First-principles data

With r2SCAN+U, we obtain for Rb3CeU2O9 (P3m1) a ΔE to next VB (same spin) of 0.99 eV and an absolute energy difference between the majority- and minority-spin VBMs of 0.95 eV.